First-principles data

Y3NiSn5 (space group P-62m, No. 189) was studied in PBEsol, where its lowest optical phonon at the zone centre (negative if imaginary) equals 47.67 cm⁻¹. Within PBEsol, the (001) surface of InMnI3 (space group C2/m) (10.6 Å film) (remark: not the ground state) is found to have an electron affinity of 4.2 eV. Within LAK, a PbSn4SeTe4(100) slab (space group I4/mmm, No. 139) (8.8 Å thick film) is found to have an ionization potential of 4.4 eV. Within optB88-vdW, an Au6CuIn2(001) slab (space group P42/mnm, No. 136) (6.0 Å thick film) (remark: doubtful: it includes the strain energy of another functional's geometry) is found to have a surface energy of 1.0 J/m².